Computed values

- Sr$_2$CaSe$_3$ (space group P$\bar{3}$m1): r2SCAN+rVV10 magnitude of C$_Q$(Ca) 0.373 MHz, maximum calcium nuclear quadrupole resonance (NQR) frequency 0.080 MHz
- Ti$_3$Zn$_2$N (space group P4$_1$32): r2SCAN meta-GGA magnitude of C$_Q$(Zn) 8.60 MHz, maximum zinc nuclear quadrupole resonance (NQR) frequency 2.58 MHz, V$_{zz}$(N) -0.11 ×10²¹ V/m², electric field gradient asymmetry η at the nitrogen nucleus 0.00, magnitude of C$_Q$(N) 0.056 MHz, maximum nitrogen nuclear quadrupole resonance (NQR) frequency 0.042 MHz